1. aqueous reaction of water with the SiBN model cluster SiF₃-NHBH₂ that breaks the Si–N bond, 3 further explicit waters, in pure water, an alternative to the lowest path found, associative path: LC-ωPBE-D3(BJ)/SMD//B3LYP-D4 (remark: this method missed its lab check; rough, as a constrained structure stands in for a saddle; a structure keeps a stray imaginary mode; ωB97M-V's Si-N barriers are far below those from measured etch rates) activation free energy at 25 °C (largest rise from the reactants or any earlier minimum) 45.5 kJ/mol
2. cleavage of the Si–O bond of Si(OH)₃-OH by F⁻ in water, 2 further explicit waters, etchant at 1 mol/L, associative path: DLPNO-CCSD(T)/CBS//B3LYP-D4 plus ωB97M-V/SMD solvation (remark: this method missed its lab check) activation free energy at 25 °C (largest rise from the reactants or any earlier minimum) 64.0 kJ/mol, common logarithm of the transition-state theory (TST) rate per bond per second in 1 molar etchant at 25 °C 1.6
3. aqueous scission of the Si-Si bond in SiH(OH)-Si by F⁻ together with NH₄⁺ on the edge of a 10-atom silicon cage terminated with H, a cluster model of Si (100), 3 further explicit waters, etchant at 1 mol/L, its parts already together, associative path: ωB97M-V/SMD//B3LYP-D4 (remark: this method missed its lab check; B3LYP-D4 and ωB97M-V disagree, so the saddle may be misplaced) activation free energy at 25 °C (largest rise from the reactants or any earlier minimum) 41.8 kJ/mol, per-bond log10 TST rate (rate in s⁻¹) for 1 M preassociated etchant at T = 25 °C 5.5
4. the aqueous oxidation of the Ge-Sn bond of GeH2(OH)-SnH3 (a cluster model of GeSn) by H2O2, 3 further explicit waters, etchant at 1 mol/L, multistep oxidation: ωB97M-V/SMD//B3LYP-D4 (remark: this method missed its lab check) activation free energy at 25 °C (largest rise from the reactants or any earlier minimum) 128.2 kJ/mol, common logarithm of the transition-state theory (TST) rate per bond per second in 1 molar etchant at 25 °C -9.7, log10 of the dilute-limit bimolecular TST rate constant per bond in M⁻¹ s⁻¹ at 25 °C -9.7
5. oxidation by aqueous HO₂⁻ of the Si–H bond in silicon modeled as a SiH(SiH₃)₂–H cluster, 6 further explicit waters, etchant at 1 mol/L, multistep oxidation: PBE0-D3(BJ)/SMD//B3LYP-D4 (remark: this method missed its lab check) activation free energy at 25 °C (largest rise from the reactants or any earlier minimum) 77.4 kJ/mol, common logarithm of the transition-state theory (TST) rate per bond per second in 1 molar etchant at 25 °C -0.8
6. H₃PO₄-mediated scission of the Si–O bond of Si(C₆H₅)(OH)₂-OSiH₃, a cluster model of a low-κ film or a silane monolayer, in water, 3 further explicit waters, etchant at 1 mol/L, an alternative to the lowest path found, associative path: LC-ωPBE-D3(BJ)/SMD//B3LYP-D4 (remark: this method missed its lab check) activation free energy at 25 °C (largest rise from the reactants or any earlier minimum) 75.1 kJ/mol
7. acidic In–P hydrolysis (cluster: In(OH)₂(H₂O)-PH₂, model for: InP, etchant: aq. H₃O⁺), 1 further explicit water, etchant at 1 mol/L, hydrolysis: ωB97M-V/C-PCM//B3LYP-D4 (remark: this method missed its lab check; the metal has fewer neighbors than in many solids, so may react far more easily than its film; the metal may hold too few waters; with so few waters the barrier may be far off; ωB97M-V's barriers on metals are below measured ones) activation free energy at 25 °C (largest rise from the reactants or any earlier minimum) 116.9 kJ/mol, common logarithm of the transition-state theory (TST) rate per bond per second in 1 molar etchant at 25 °C -7.7
8. Si–N bond cleavage by aqueous OH⁻ in the silicon nitride cluster model SiF₃-NHSi(NH₂)₃, 3 further explicit waters, etchant at 1 mol/L, associative path: ωB97M-V/SMD//B3LYP-D4 (remark: this method missed its lab check; ωB97M-V's Si-N barriers are far below those from measured etch rates) activation free energy at 25 °C (largest rise from the reactants or any earlier minimum) 63.6 kJ/mol, common logarithm of the transition-state theory (TST) rate per bond per second in 1 molar etchant at 25 °C 1.7
9. aqueous Ti(OH)₃-OTi(OH)₃ + HF₂⁻ reaction (Ti–O cleavage, TiO₂ cluster model), 1 further explicit water, etchant at 1 mol/L, a path on which the metal first binds the new group: ωB97M-V/SMD//B3LYP-D4 (remark: this method missed its lab check; the metal has fewer neighbors than in many solids, so may react far more easily than its film; the metal may hold too few waters; with so few waters the barrier may be far off; ωB97M-V's barriers on metals are below measured ones; forms with a further bridge, which can be much lower, were left out) activation free energy at 25 °C (largest rise from the reactants or any earlier minimum) 44.3 kJ/mol, common logarithm of the transition-state theory (TST) rate per bond per second in 1 molar etchant at 25 °C 5.0
10. aqueous Ti(OH)₂F-OTi(OH)₃ + OH⁻ reaction (Ti–O cleavage, TiO₂ cluster model), 3 further explicit waters, etchant at 1 mol/L, hydrolysis: LC-ωPBE-D3(BJ)/SMD//B3LYP-D4 (remark: this method missed its lab check; the metal has fewer neighbors than in many solids, so may react far more easily than its film; the metal may hold too few waters; ωB97M-V's barriers on metals are below measured ones; forms with a further bridge, which can be much lower, were left out) activation free energy at 25 °C (largest rise from the reactants or any earlier minimum) 35.6 kJ/mol, common logarithm of the transition-state theory (TST) rate per bond per second in 1 molar etchant at 25 °C 6.6
11. aqueous cleavage of the Ti-N bond of Ti(OH)3-NHTi(OH)3 (a cluster model of the oxidised surface of a nitride of Ti) by HF2⁻ with NH4⁺, 3 further explicit waters, etchant at 1 mol/L, its parts already together, a path on which the metal first binds the new group: LC-ωPBE-D3(BJ)/SMD//B3LYP-D4 (remark: this method missed its lab check; rough, as its top isn't a saddle; the metal has fewer neighbors than in many solids, so may react far more easily than its film; the metal may hold too few waters; ωB97M-V's barriers on metals are below measured ones; forms with a further bridge, which can be much lower, were left out) activation free energy at 25 °C (largest rise from the reactants or any earlier minimum) 29.0 kJ/mol, per-bond log10 TST rate (rate in s⁻¹) for 1 M preassociated etchant at T = 25 °C 7.7
12. SiH(NH₂)₂-H cluster modelling H-rich nitride or polysilazane, with its Si-H bond oxidized by H₂O₂ in aqueous solution, 3 further explicit waters, etchant at 1 mol/L, an alternative to the lowest path found, multistep oxidation: ωB97M-V/SMD//B3LYP-D4 (remark: this method missed its lab check; probably too high, as this functional overestimates saddles with a long O-O bond) activation free energy at 25 °C (largest rise from the reactants or any earlier minimum) 66.7 kJ/mol
13. aqueous cleavage of the Si-F bond of Si(SiH3)3-F (a cluster model of silicon after a halogen's etch) by HO2⁻ (keeping its O-O bond), 3 further explicit waters, etchant at 1 mol/L, associative path: ωB97M-V/SMD//B3LYP-D4 (remark: this method missed its lab check; another of the molecules may react from a side branch more easily) activation free energy at 25 °C (largest rise from the reactants or any earlier minimum) 35.5 kJ/mol, common logarithm of the transition-state theory (TST) rate per bond per second in 1 molar etchant at 25 °C 6.6
14. aqueous HF/H₃O⁺ cleavage of the Ge–Ge bond in Ge(GeH₃)₃–GeH₃, a cluster model for germanium, 3 further explicit waters, etchant at 1 mol/L, its parts already together, dissociative path: PBE0-D3(BJ)/SMD//B3LYP-D4 (remark: this method missed its lab check; ωB97M-V's barriers for Ge and SiGe are far above those from measured etch rates) activation free energy at 25 °C (largest rise from the reactants or any earlier minimum) 169.4 kJ/mol, per-bond log10 TST rate (rate in s⁻¹) for 1 M preassociated etchant at T = 25 °C -16.9
15. cleavage of the Si–N bond of the silicon nitride cluster model Si(NH₂)₃-NH₂ by H₃PO₄ in aqueous solution, 4 further explicit waters, etchant at 1 mol/L, a second alternative to the lowest path found, associative path: ωB97M-V/C-PCM//B3LYP-D4 (remark: this method missed its lab check; ωB97M-V's Si-N barriers are far below those from measured etch rates) activation free energy at 25 °C (largest rise from the reactants or any earlier minimum) 56.8 kJ/mol
16. acid hydrolysis of the Si–C bond in Si(OH)₃-CH₂Si(OH)₃ (a cluster model of SiC or SiCO) by H₃O⁺ in aqueous solution, 3 further explicit waters, etchant at 1 mol/L, an alternative to the lowest path found, direct path with no adduct: ωB97M-V/C-PCM//B3LYP-D4 (remark: this method missed its lab check; probably too high, as the hydronium must stay beside the bond) activation free energy at 25 °C (largest rise from the reactants or any earlier minimum) 166.7 kJ/mol
17. aqueous cleavage of the Si-N bond of Si(OPO(OH)2)(OH)2-NHSiH3 (a cluster model of nitride in phosphoric acid) by two HF, 3 further explicit waters, etchant at 1 mol/L, its parts already together, associative path: PBE0-D3(BJ)/SMD//B3LYP-D4 (remark: this method missed its lab check; ωB97M-V's Si-N barriers are far below those from measured etch rates) activation free energy at 25 °C (largest rise from the reactants or any earlier minimum) 41.6 kJ/mol, per-bond log10 TST rate (rate in s⁻¹) for 1 M preassociated etchant at T = 25 °C 5.5
18. F⁻-mediated splitting of SiF₃-N(CH₃)₂ (SiCN model cluster) at its Si–N bond under aqueous conditions, 3 further explicit waters, etchant at 1 mol/L, associative path: ωB97M-V/C-PCM//B3LYP-D4 (remark: this method missed its lab check; rough, as its top isn't a saddle; ωB97M-V's Si-N barriers are far below those from measured etch rates) activation free energy at 25 °C (largest rise from the reactants or any earlier minimum) 46.4 kJ/mol, common logarithm of the transition-state theory (TST) rate per bond per second in 1 molar etchant at 25 °C 4.7
19. wet OH⁻ etch of the Si-C bond in SiF₃-CH=CH₂ (cluster model of low-k film, as-made or plasma-exposed), 3 further explicit waters, etchant at 1 mol/L, an alternative to the lowest path found, associative path: PBE0-D3(BJ)/SMD//B3LYP-D4 (remark: this method missed its lab check; rough, as a constrained structure stands in for a saddle) activation free energy at 25 °C (largest rise from the reactants or any earlier minimum) 124.9 kJ/mol
20. SiH₂(SiH₃)-H + H₂O₂ + HCl reaction in water oxidizing the Si-H bond (silicon cluster model), 3 further explicit waters, etchant at 1 mol/L, its parts already together, one-step oxidation: DLPNO-CCSD(T)/CBS//B3LYP-D4 plus ωB97M-V/SMD solvation (remark: this method missed its lab check) activation free energy at 25 °C (largest rise from the reactants or any earlier minimum) 131.4 kJ/mol, per-bond log10 TST rate (rate in s⁻¹) for 1 M preassociated etchant at T = 25 °C -10.2
21. the aqueous cleavage of the Si-H bond of Si-H on the dimer of a nine-atom cage cut from Si(100) and capped with H (a cluster model of silicon) by F⁻, 3 further explicit waters, etchant at 1 mol/L, associative path: PBE0-D3(BJ)/SMD//B3LYP-D4 (remark: this method missed its lab check) activation free energy at 25 °C (largest rise from the reactants or any earlier minimum) 130.6 kJ/mol, common logarithm of the transition-state theory (TST) rate per bond per second in 1 molar etchant at 25 °C -10.1
22. OH⁻ attack cleaving the Si–O bond of Si(CH₃)₂–O in the cyclic cluster Si(CH₃)₂O(SiH₂O) modelling a low-k organosilicate, in aqueous solution, 3 further explicit waters, etchant at 1 mol/L, direct path with no adduct: ωB97M-V/C-PCM//B3LYP-D4 (remark: this method missed its lab check) activation free energy at 25 °C (largest rise from the reactants or any earlier minimum) 39.4 kJ/mol, common logarithm of the transition-state theory (TST) rate per bond per second in 1 molar etchant at 25 °C 5.9
23. Si(SiH₃)₃-H + H₂O₂ + HF reaction in water oxidizing the Si-H bond (silicon cluster model), 3 further explicit waters, etchant at 1 mol/L, its parts already together, one-step oxidation: ωB97M-V/SMD//B3LYP-D4 (remark: this method missed its lab check) activation free energy at 25 °C (largest rise from the reactants or any earlier minimum) 146.0 kJ/mol, per-bond log10 TST rate (rate in s⁻¹) for 1 M preassociated etchant at T = 25 °C -12.8
24. the aqueous cleavage of the Ge-Si bond of GeH2(SiH3)-SiH3 (a cluster model of SiGe) by F⁻, 1 further explicit water, etchant at 1 mol/L, direct path with no adduct: ωB97M-V/SMD//B3LYP-D4 (remark: this method missed its lab check; with so few waters the barrier may be far off; ωB97M-V's barriers for Ge and SiGe are far above those from measured etch rates) activation free energy at 25 °C (largest rise from the reactants or any earlier minimum) 134.0 kJ/mol, common logarithm of the transition-state theory (TST) rate per bond per second in 1 molar etchant at 25 °C -10.7, log10 of the dilute-limit bimolecular TST rate constant per bond in M⁻¹ s⁻¹ at 25 °C -10.7